Computed values

1. interstitial H at the NiAl(110)/Si-terminated 3C-SiC(111) interface, most stable site, solute coverage 1 atom per 1.16 nm², 10:14 coincidence cell, 10.9° rotation, SiC strained 1.4% and -0.6%: r2SCAN (remark: an idealized interface, with no sites tried inside the SiC) solute-to-nearest-Ni distance for the H solute 1.50 Å, solute-to-nearest-Si distance for the H solute 1.99 Å, solute-to-nearest-Al distance for the H solute 2.06 Å, Bader partial charge of the H impurity atom -0.45 e, Voronoi volume of the H solute 8.9 Å^3
2. interstitial H at the Σ5 (210)[001] symmetric tilt grain boundary in CsCl-type NiAl, most stable site, one solute atom per 0.73 nm²: r2SCAN solute-to-nearest-Ni distance for the H solute 1.61 Å, solute-to-nearest-Al distance for the H solute 2.21 Å, Bader partial charge of the H impurity atom -0.32 e, Voronoi volume of the H solute 7.5 Å^3
3. hydrogen incorporated interstitially at the coincidence phase boundary between (110)-oriented NiAl and (0001)-oriented ruthenium, most favourable solute site, one atom per 0.93 nm² of interface, 8:15 surface-cell matching, twisted by 30°, Ru lattice strained -0.2% and -2.2%: r2SCAN (remark: an idealized interface, with no sites tried inside the Ru) solute-to-nearest-Ni distance for the H solute 1.71 Å, solute-to-nearest-Ru distance for the H solute 1.87 Å, Bader partial charge of the H impurity atom -0.25 e, Voronoi volume of the H solute 7.7 Å^3